formula; space group; functional; result
Cd3Te7Zn4; R3m, rhombohedral; Stillinger-Weber (force field); "G_H 20.59 GPa; E_VRH 54.19 GPa; c11 84.60 GPa; c12 37.25 GPa; c13 31.34 GPa; c33 74.77 GPa"
HfInIr2; P4/mmm, tetragonal; GGA-PBEsol; "c13 176.8 GPa; c33 344.7 GPa; c44 93.40 GPa; intraband plasma frequency ω_p (isotropic average) 4.585 eV; ħω_p,ab 2.422 eV; unscreened plasma frequency along c 7.164 eV"